First-principles data

Formula, Case, Functional, Remark, Result
the reactant complex of the gas-phase ligand exchange NbH3Cl2 + AlH3 → NbH4Cl + AlH2Cl, singlet, r2SCAN-D4//ωB97X-D3(BJ), not checked against measurements, enthalpy change from the free reactants at 298 K -146.9 kJ mol⁻¹
a parallel bilayer of GaSe-type AlS on GaS in AbbA CaaC stacking, "sites lettered from the bottom, anions in capitals, strained to a common lattice", LDA, not checked against measurements, energy of the valence band top measured from the vacuum level above -6.105 eV; CBM energy referenced to the top-surface vacuum level -4.416 eV